First-principles data

Task: estimate the r2SCAN meta-GGA result for the tetragonal Al2GeTi (112) surface (space group P4_2/mmc, no. 131).
Answer: surface energy σ 1.11 J/m^2

Q: What does r2SCAN meta-GGA give for the monoclinic MgSe4Zn (001) surface (space group P2_1/c, no. 14)?
A: The surface energy σ is 0.31 J/m^2.

Q: What does r2SCAN meta-GGA give for the monoclinic O5SbTa (21-1) surface (space group P2/c, no. 13)?
A: The surface energy σ is 1.23 J/m^2.

Task: estimate the r2SCAN meta-GGA result for the orthorhombic Ca5Sn2Te8 (112) surface (space group Immm, no. 71).
Answer: surface energy σ 0.39 J/m^2

Task: estimate the r2SCAN meta-GGA result for the orthorhombic GaNTi2 (010) surface (space group Cmcm, no. 63).
Answer: surface energy σ 1.33 J/m^2

Task: estimate the r2SCAN meta-GGA result for the tetragonal AlGeSi4Ti3 (110) surface (space group I4_1/amd, no. 141).
Answer: surface energy σ 1.73 J/m^2

Task: estimate the r2SCAN meta-GGA result for the orthorhombic Pd2SiY (211) surface (space group Pnma, no. 62).
Answer: surface energy σ 1.43 J/m^2

Q: What does r2SCAN+rVV10 give for the (0001) surface of Ta4Se9 (space group R3m)?
A: The surface energy σ is 0.11 J/m^2.